At the Boltzmann equation in PET-MAD, on a structure that the potential relaxed and DFT didn't level, CdAs2 (Pna21) (temperature: 300) shows a proportion of lattice thermal conductivity due to interband phonon tunnelling at room temperature (Boltzmann transport, machine-learned interatomic potential) of 2.02 %, a relative weight of the four-phonon channel in the scattering of phonons that carry heat, from MLIP-based Boltzmann transport at room temperature of 11.2 %, a phonon mean free path at 50% cumulative lattice thermal conductivity at room temperature (BTE, machine-learning potential) of 143.2 nm, a lattice contribution to the a-axis thermal conductivity at room temperature (MLFF + BTE) of 3.83 W/m-K, a BTE-calculated LTC along the b axis at room temperature using a machine-learning force field (MLFF) of 3.58 W/m-K and a c-axis κ_lat at room temperature from Boltzmann transport with a machine-learned force field of 4.07 W/m-K.
At the Boltzmann equation in PET-OMat, on a structure that the potential relaxed and DFT didn't level, GeV2O4 (Fd-3m) (temperature: 300) shows a proportion of lattice thermal conductivity due to interband phonon tunnelling at room temperature (Boltzmann transport, machine-learned interatomic potential) of 2.06 %, a relative weight of the four-phonon channel in the scattering of phonons that carry heat, from MLIP-based Boltzmann transport at room temperature of 2.5 %, a phonon mean free path at 50% cumulative lattice thermal conductivity at room temperature (BTE, machine-learning potential) of 92.6 nm, a lattice contribution to the a-axis thermal conductivity at room temperature (MLFF + BTE) of 32.63 W/m-K, a BTE-calculated LTC along the b axis at room temperature using a machine-learning force field (MLFF) of 32.63 W/m-K and a c-axis κ_lat at room temperature from Boltzmann transport with a machine-learned force field of 32.63 W/m-K.
According to Boltzmann equation in PET-MAD, on a structure that the potential relaxed and DFT didn't, Mg3Cs4F10 (Cmce) (temperature: 300) has a proportion of lattice thermal conductivity due to interband phonon tunnelling at room temperature (Boltzmann transport, machine-learned interatomic potential) of 34.72 %, a relative weight of the four-phonon channel in the scattering of phonons that carry heat, from MLIP-based Boltzmann transport at room temperature of 11.4 %, a phonon mean free path at 50% cumulative lattice thermal conductivity at room temperature (BTE, machine-learning potential) of 7.3 nm, a lattice contribution to the a-axis thermal conductivity at room temperature (MLFF + BTE) of 1.00 W/m-K, a BTE-calculated LTC along the b axis at room temperature using a machine-learning force field (MLFF) of 0.63 W/m-K and a c-axis κ_lat at room temperature from Boltzmann transport with a machine-learned force field of 1.21 W/m-K.
At the Boltzmann equation in PET-MAD, on a structure that the potential relaxed and DFT didn't level, Si3As4 (P21/m) (temperature: 300) shows a proportion of lattice thermal conductivity due to interband phonon tunnelling at room temperature (Boltzmann transport, machine-learned interatomic potential) of 0.53 %, a relative weight of the four-phonon channel in the scattering of phonons that carry heat, from MLIP-based Boltzmann transport at room temperature of 8.2 %, a phonon mean free path at 50% cumulative lattice thermal conductivity at room temperature (BTE, machine-learning potential) of 112.0 nm, a lattice contribution to the a-axis thermal conductivity at room temperature (MLFF + BTE) of 6.30 W/m-K, a BTE-calculated LTC along the b axis at room temperature using a machine-learning force field (MLFF) of 28.72 W/m-K and a c-axis κ_lat at room temperature from Boltzmann transport with a machine-learned force field of 2.53 W/m-K.